Calculated properties

compound  space group  system  method  remark  result  observed
double perovskite Ca2CoReO6  -  -  r2SCAN  -  largest single-site spin moment (m_max) 2.520 μ_B  -
ZrSnS4  Cmmm  -  r2SCAN  -  density of states within about 0.2 eV of the Fermi energy 0.044 states/eV per atom  -
MgTaReZn  F-43m  -  MACE-MPA-0 (machine-learned potential)  -  formation enthalpy 0.08 eV/atom  -
Zn4S3Se  P3m1  -  PBEsol  -  a-axis length 3.833 Å; length of lattice vector c 25.12 Å; theoretical density 4.538 g/cc; average nearest-neighbor distance 2.333 Å  -
Co3Fe  C2/m  +1.2% biaxial strain in the (001) plane  PBEsol  doubtful  strain energy 2.869 meV/atom  -
SnSe2  -  sheet, +2.4% uniaxial strain in its plane, at right angles to a shortest lattice vector, other dimensions held  PBE  -  calculated Eg^dir 1.095 eV  -
LaHO2  P2_1/m  -4.5% biaxial strain in the (001) plane, other dimensions held  PBE+D3  -  hole conductivity effective mass (directional harmonic mean) 3.025 m_e  -
LuScSi2O7  C2  -0.8% biaxial strain in the (010) plane  B3LYP  -  calculated Eg^dir 7.067 eV  -
D022 titanium trialuminide  I4/mmm  -0.8% uniaxial strain along [110]  PET-OMat-S (machine-learned potential)  -  strain energy 0.744 meV/atom; applied uniaxial stress (σ > 0 for tension) -1.908 GPa  -
TiWAl6  C2/m  +3% uniaxial strain along [010]  PET-MAD-S 1.6 (machine-learned potential)  -  mean atomic volume 15.4 Å3/atom  -
ordered Mg0.5Zn0.5Ga0.5Al1.5O4  R3m  -  PBEsol  -  a-axis length 5.753 Å; length of lattice vector c 14.26 Å; theoretical density 4.490 g/cc; average nearest-neighbor distance 1.930 Å; minimum distance from O to its nearest neighbors 1.915 Å; maximum first-shell O–neighbour separation r_max 1.990 Å  -
In2S2Se  Cc  -4.5% biaxial strain in the (001) plane  PBEsol  -  a-axis length 11.02 Å; unit-cell parameter b 6.391 Å; length of lattice vector c 7.186 Å; theoretical density 5.638 g/cc; average nearest-neighbor distance 2.524 Å; minimum distance from S to its nearest neighbors 2.498 Å  -
ordered PbMo0.5W0.5O4  I-4  -2% uniaxial strain along [110]  LDA  -  calculated Eg^dir 2.721 eV  -
BAlAsBi  R3m  -  PET-OMat-S (machine-learned potential)  -  incompressibility 66 GPa  -
YScAl2O6  P2_1/c  -  PBEsol  -  mean atomic volume 11.3 Å3/atom  -
Co3Te4  Fd-3m  +1% biaxial strain in the (001) plane  PBE  -  theoretical density 7.687 g/cc; average nearest-neighbor distance 2.470 Å; minimum distance from Te to its nearest neighbors 2.433 Å; maximum first-shell Te–neighbour separation r_max 2.573 Å; strain perpendicular to the (001) plane -1.080 %  -
33R-silicon carbide  -  +1% uniaxial strain along [1-100]  PET-MAD-S 1.6+D3(BJ) (machine-learned potential)  -  strain energy 1.394 meV/atom; applied uniaxial stress (σ > 0 for tension) 4.308 GPa  -
CaTiO3  Pm-3m  on the lattice of SrTiO3  MACE-MPA-0 (machine-learned potential)  -  lowest zone-centre optic mode frequency (negative when imaginary) -163.4 cm^-1  -
CsCl-type ZnAu  -  -  PBEsol  -  formation enthalpy -0.24 eV/atom  formation enthalpy -46.1 kJ/mol, or -0.239 eV/atom (298 K)
Mg5ZnO6  C2/m  +1.5% shear strain between [001] and [010]  HSE06@PBE  -  calculated Eg^dir 5.750 eV  -
Mg5CdO6  Cm  -  PBEsol  doubtful  hole conductivity effective mass (directional harmonic mean) 2.702 m_e  -
Ca2In2O5  I4/mmm  -  PBEsol  -  formation enthalpy -1.75 eV/atom  -
Ti3Ru2Al3  Pmm2  -1.6% uniaxial strain along [100]  PBE  -  maximum first-shell Al–neighbour separation r_max 3.230 Å; mean transverse strain ε_trans 0.627 %  -
Mg2Cu3Au  R-3m  -  SevenNet-0 (machine-learned potential)  -  C44 27.87 GPa  -